DFT results

compound  case  functional  remark  mean bond length ⟨r⟩ of the stretching bonds [Å]
α-cristobalite SiO2(101) with 4.9 single silanols per nm²  band of the O-H stretch of hydrogen-bonded OH bonded to Si (the lower in wavenumber of 2 such; one mode per cell) at the reacting site after the step Hf-O-H* + AlMe3 → Hf-O-AlMe2* + CH4 (earlier: HfCl4 binds at O-H and loses Cl as HCl, then H2O replaces the grafted group's Cl with OH, releasing HCl (three times)), 1.6 nm² cell  rev-vdW-DF2  the product may have lower forms  1.009